{"compound": "SrSnZr₂O₆", "space_group": "Pmm2, no. 25", "method": "DFT-PBE", "formation energy [eV/atom]": -2.8}
{"compound": "PbCdS₂", "space_group": "R-3m, no. 166", "method": "revPBE", "formation energy [eV/atom]": -0.6}